First-principles data

Within HSE06, YAg2In (space group Fm-3m) (r2SCAN structure) is found to have a ρ₀λ product (constant mean free path approximation) of 17.3 ×10⁻¹⁶ Ω m². Within scalar-relativistic r2SCAN, the isolated neutral Br–Mo diatomic system (lowest electronic state found, relative to the separate atoms) (remark: not checked against measurements) is found to have an E_int at R = 0.7 Å of 702.6 eV, an E_int at R = 0.8 Å of 437.9 eV, an E_int at R = 0.9 Å of 281.1 eV, an E_int at R = 1 Å of 182.4 eV, an E_int at R = 1.1 Å of 118.6 eV and an E_int at R = 1.2 Å of 77.47 eV. gaseous SiMe (name: methylsilicon) was studied in PBE0-D3(BJ)//ωB97X-D3(BJ) (remark: not checked against measurements), where its IE_v equals 7.20 eV, its adiabatic ionization energy (AIE) equals 7.10 eV, its EA_v equals 0.83 eV and its negative-ion vertical detachment energy equals 0.96 eV. The etch step (*O)2SiF2 + H2(g) → (*O)SiHF2 + *OH (H2 breaking the Si-O back bond) on SiO2(0001) (α-quartz, 9.7 geminal SiOH/nm²) (1.44 nm² cell) was studied in r2SCAN+rVV10 (remark: not checked against measurements), where its E_ads = E(surface + reactant) − E(surface) − E(reactant) equals -0.09 eV, its product energy relative to the separated reactants equals 1.01 eV and its reaction energy E_rxn of product formation at the best site located, referenced to infinitely separated reactants equals 0.90 eV. Within ωB97M-V/SMD//B3LYP-D4, the second transition state in the aqueous cleavage of the In-O bond of In(OH)2(H2O)-OGa(OH)2(H2O) (a cluster model of an oxide of In, Ga, Zn or Sn, such as IGZO or ITO) by HCl (3 further explicit waters, etchant at 1 mol/L, its parts already together, a path on which the metal first binds the new group; at this point: In-O breaks) is found to have a Wiberg bond index of the In–O bond to the leaving group of 0.07, an IAO partial charge of the central In of 1.48 e and a charge of the departing O atom in the intrinsic atomic orbital basis of -0.88 e. The reaction Ru(tmm)(CO)3 → Ru(tmm)(CO)2* + CO (Ru(tmm)(CO)3 = tricarbonyl(trimethylenemethane)ruthenium) at a full inhibitor layer of 3-hexyne (bound by hexyne + H* → C6H11*; 2.5 per nm²), less one molecule per cell, on amorphous HfO2 surface with an OH density of 6.7 nm⁻² (1.19 nm² cell, gas at 10 Pa) was studied in transition-state theory on HSE06-D3(BJ)//r2SCAN+rVV10 (remark: not checked against measurements; one patch of a glass that a learned potential made; with estimated vibrations), where its lg(r_net / s⁻¹) per site, competing pathways excluded, T = 150 °C equals -15.2, its lg(r_net / s⁻¹) per site, competing pathways excluded, T = 250 °C equals -12.4 and its lg(r_net / s⁻¹) per site, competing pathways excluded, T = 350 °C equals -10.4. Within HSE06 ΔSCF on r2SCAN geometries, an O atom (neighbours Ga at 1.88 Å (which has 5 O), Zn at 1.96 Å (4 O), In at 2.18 Å (5 O); 2.68 Å from the defect) at interstitial H (charge -1; as H on metal; nearest metals In at 1.9 Å, In at 1.9 Å, Ga at 2.8 Å, Ga at 2.8 Å and Zn at 3.2 Å) in amorphous form of InGaZnO4 (remark: not checked against measurements; a learned potential made the glass; usually not the lowest form at this charge; includes a lasting rearrangement of the glass; without the cell's charged background, about 0.2 eV higher per unit of positive charge) is found to have an O 1s core-level binding energy shift relative to the O average in the defect-free film of -0.93 eV. Within PBE0-D3(BJ)/SMD//B3LYP-D4 with no outer waters, the aqueous conversion of [Ni(C6H5O7)(OH)(H2O)2]²⁻ (octahedral, triplet, ligand bound by 1 alcohol OH and 2 carboxyl O, protonated at coordinated alcohol O) to [Ni(C6H5O7)(OH)(H2O)]²⁻ (square pyramidal, triplet, ligand bound by 1 alcohol OH and 2 carboxyl O, protonated at coordinated alcohol O) (balanced by liquid water; ligand, in any protonation state: citrate) (remark: not checked against measurements) is found to have a standard Gibbs energy change at 25 °C of 5.7 kJ mol⁻¹. As on Si's site in β-Si3N4 (space group P63/m) (charge -1, As relaxed off the site, like an interstitial beside a vacancy) was studied in HSE06 (remark: its small supercell probably lowers the symmetry), where its d(As–N) for the nearest N atom among the neighbours of As and of its original site equals 1.86 Å, its As–N bond-stretching force constant (closest N atom among the neighbours of As and of its original site) equals 13.4 eV/Å², its distance r(As–N) for the 2nd to 3rd nearest of the N atoms adjacent to As or to its site before relaxation equals 1.90 Å, its As–N stretching force constant for the 2nd to 3rd nearest N atoms among the neighbors of As and of its initial site equals 11.2 eV/Å², its As–N distance (4th nearest N among the neighbors of As and of its original site) equals 3.33 Å and its longitudinal spring constant between arsenic and its 4th nearest nitrogen atom among the neighbors of its relaxed and initial positions equals -0.9 eV/Å². Within PBEsol, Ge migration by the vacancy mechanism in Mo (space group Im-3m) (path: the lowest for long-range travel, on Mo's site, paired with a vacancy of Mo) is found to have a migration barrier of 1.45 eV. Within r2SCAN+rVV10, monoclinic (P21/c) Hf0.5Zr0.5O2 with La on 6.25% and Ge on 3.12% of cation sites and compensating vacancies on 1.56% of O sites (stress-free, one quasi-random Zr15Hf14La2GeO63 cell) is found to have an effective coordination number (ECN) of Ge of 5.7, an average bond length l_av of Ge of 1.934 Å, an effective coordination number (ECN) of O of 3.3 and an average bond length l_av of O of 2.129 Å. Within r2SCAN+rVV10, SiMe(NMe2)3 adsorbed on bare Cu(111) (coverage 1.14 per nm², intact) (remark: this method missed its lab check) is found to have an adsorption energy, defined as E(adsorbate/surface) − E(surface) − E(free adsorbate) of -1.00 eV. the reaction AlH3(N(CH3)3)* → AlH2(N(CH3)3)* + H* on Al-terminated θ-CuAl2(001) precovered with 1.1 dmap per nm² (1.83 nm² cell, dmap: 1-dimethylamino-2-propoxide) was studied in RPBE//rev-vdW-DF2 (remark: the surface itself rearranges), where its activation energy from the adsorbed reactant equals 0.59 eV and its TS energy vs. gas-phase reactant equals -0.22 eV. Within B2GP-PLYP-D3(BJ)//ωB97X-D3(BJ), the gas-phase DEA reaction MoO2Br2 + e⁻ → MoOBr2 + O⁻ (remark: not checked against measurements) is found to have a thermodynamic threshold energy at 0 K of 5.04 eV. Benzoic acid adsorbed on bare Ru(0001) (1.01 nm² cell) was studied in r2SCAN+rVV10, where its adsorption energy for molecular (undissociated) adsorption, negative if favourable equals -3.45 eV. Within CCSD(T) with measured sublimation enthalpies, the reaction Rh(CH2CHCHCH2)Cp(g) + 9 O2(g) → Rh(s) + 9 CO2(g) + 11/2 H2(g) is found to have a ΔH(298 K) of reaction of -39.45 eV. Within r2SCAN, an O atom (bonded to 4 In; 3.79 Å from the defect) at an O vacancy holding two H (charge 0; as two H on metals; the missing O was bonded to 3 In and 1 Zn; nearest metals In at 2.1 Å, In at 2.2 Å, Zn at 2.3 Å, In at 3.1 Å and In at 3.2 Å) in amorphous In-Ga-Zn-O (In:Ga:Zn = 10:1:1) (remark: such values missed their lab check; a learned potential made the glass) is found to have a ¹⁷O C_Q of 3.30 MHz and a quadrupolar asymmetry parameter η_Q of 0.61. gaseous MoF5(SH) (name: pentafluoro(sulfanyl)molybdenum) was studied in ωB97X-D3(BJ), where its shortest central atom–ligand distance d(Mo–F) equals 1.823 Å, its center-to-ligand d_max(Mo–F) equals 1.846 Å, its distance between the molybdenum and sulfur atoms equals 2.315 Å, its smallest fluorine–molybdenum–fluorine angle equals 84 °, its largest fluorine–molybdenum–fluorine bond angle equals 162 ° and its θ_min(F–Mo–S) equals 81 °. InMg3 (space group R-3m, no. 166) (r2SCAN structure) was studied in r2SCAN + Boltzmann transport with a constant mean free path (remark: this method missed its lab check; the bands' parts of the mean Hall coefficient nearly cancel, so unequal scattering could change even its sign), where its low-field Hall coefficient R_0 for H ∥ a at T = 295 K equals 1.46 ×10⁻¹⁰ m³/C, its 295 K low-field ordinary Hall coefficient (B along c, electrons negative, holes positive) equals -2.05 ×10⁻¹⁰ m³/C and its ordinary R_H at 295 K (low-field limit, directional average, negative if electron-like) equals 0.287 ×10⁻¹⁰ m³/C. An O atom (bonded to 1 In, 1 Ga and 2 Zn; 2.99 Å from the defect) at an O vacancy holding two H (charge +2; as one H on metal and a hydroxyl; the missing O was bonded to 1 In, 1 Ga and 2 Zn; nearest metals Ga at 1.9 Å, Zn at 2.0 Å, Zn at 2.2 Å, In at 3.1 Å and Ga at 3.5 Å) in amorphous In-Ga-Zn oxide (In:Ga:Zn = 1:3:6) was studied in r2SCAN (remark: such values missed their lab check; a learned potential made the glass), where its ¹⁷O C_Q equals -2.21 MHz and its quadrupolar asymmetry parameter η_Q equals 0.82. the gas-phase dissociative electron attachment e⁻ + Si(OH)(OMe)2 → Si(OMe)2 + OH⁻ was studied in ωB97M-V//ωB97X-D3(BJ) (remark: not checked against measurements), where its thermodynamic threshold energy at 0 K equals 1.49 eV. CH3NHC* on W(110) was studied in rev-vdW-DF2 (remark: this method missed its lab check), where its formation energy taking CH4(g), NH3(g) and H2(g) as reference states equals 0.89 eV. Within r2SCAN, the oxygen-hydrogen pair (O_i–H_i) in monoclinic Ga2O3 (charge -1) (remark: such values missed their lab check) is found to have an initial-state shift in O 1s core-electron binding energy (ΔCEBE) from its perfect-crystal value, for a single atom 0.5 Å from the defect center of -1.42 eV, an initial-state shift in O 1s core-electron binding energy (ΔCEBE) from its perfect-crystal value, for a single atom 1.8 Å from the defect center of -0.04 eV, an O 1s BE(defective) − BE(pristine), initial state only, 2-atom mean for the lower-valued of 2 kinds of site at 2.5 Å from the defect centre of -1.19 eV, an oxygen 1s initial-state chemical shift in binding energy, referenced to the perfect lattice and averaged over the 2 atoms in the higher-valued of 2 distinct sets lying 2.5 Å from the centre of the defect of -0.49 eV, an initial-state shift in O 1s core-electron binding energy (ΔCEBE) from its perfect-crystal value, for a single atom 2.8 Å from the defect center of -0.99 eV and an initial-state shift in O 1s core-electron binding energy (ΔCEBE) from its perfect-crystal value, for a single atom 2.9 Å from the defect center of -0.08 eV. nitrogen substituting for oxygen in amorphous indium zinc oxide with In:Zn = 5:1 (charge +1, as N bonded to an O, with O bonded to In at 2.18 Å, Zn at 2.21 Å, In at 2.32 Å, and N bonded to In at 2.09 Å, In at 2.14 Å, In at 2.17 Å) was studied in r2SCAN (remark: a learned potential made the glass), where its O–N bond distance equals 1.502 Å, its highest harmonic frequency from a partial Hessian of the defect atoms only equals 815 1/cm, its Bader charge on that O atom equals -0.90 e and its Bader charge on that N atom equals -0.85 e.